Simulation summary

Sn4Si3Ge (space group Cm) by PET-OMat-S (machine-learned potential) => bulk modulus 50 GPa
ordered HfS0.5SeTe0.5 (space group P3m1), neutral selenium antisite on the tellurium site (Se_Te), 24-atom host supercell, chemical potentials taken from the elemental phases by DFT (PBE) (remark: doubtful: it includes the strain energy of another functional's geometry) => defect formation energy -0.92 eV
Ni3Sn2S2 (space group R-3m) by DFT (PBE) => energy of formation -0.38 eV per atom
(010) ordered GeS0.5Te0.5 surface (space group Cm), d_slab = 4.0 Å by HSE06@PBE => electron affinity 3.66 eV
(11-20) PdTeSe surface (space group P3m1), d_slab = 5.9 Å by DFT-LDA => work function 5.25 eV
MoPBr (space group P63mc), sheet, 4 layers by DFT-LDA => calculated band gap 0.00 eV
AlVC2 (space group P3m1), (11-20) surface, 6.8 Å film by rev-vdW-DF2 => electron affinity 4.20 eV
Cd2SnO4, (010) film, about 10 Å thick, with Ge for the outermost Cd by HSE06 hybrid DFT => ionization potential 6.71 eV